Calculated properties

Compound	Space group	Theory	Result
Y5RuPd4	P4/mmm	r2SCAN meta-GGA	resistivity × MFP, worst axis 14.8 ×10⁻¹⁶ Ω m²
CoFe₆Mn	R3̄m	r2SCAN meta-GGA	resistivity × MFP, worst axis 14.8 ×10⁻¹⁶ Ω m²; spin polarization P of the electric current 80 %
Sc₈C₃P₂	C2/m	r2SCAN meta-GGA	resistivity × MFP, worst axis 58.7 ×10⁻¹⁶ Ω m²; spin polarization P of the electric current 4 %
Zn₄Ag₈Y	I4/mmm	r2SCAN meta-GGA	resistivity × MFP, worst axis 12.3 ×10⁻¹⁶ Ω m²
Ru₂V₅	C2/m	r2SCAN meta-GGA	resistivity × MFP, worst axis 10.6 ×10⁻¹⁶ Ω m²
Sr5YS6	C2/m	r²SCAN+rVV10	resistivity × MFP, worst axis 45.1 ×10⁻¹⁶ Ω m²
Mg3Ag3Sn	P63/m	r2SCAN meta-GGA	resistivity × MFP, worst axis 19.0 ×10⁻¹⁶ Ω m²
HgRu₂Ce₆	C2/m	r2SCAN meta-GGA	resistivity × MFP, worst axis 36.5 ×10⁻¹⁶ Ω m²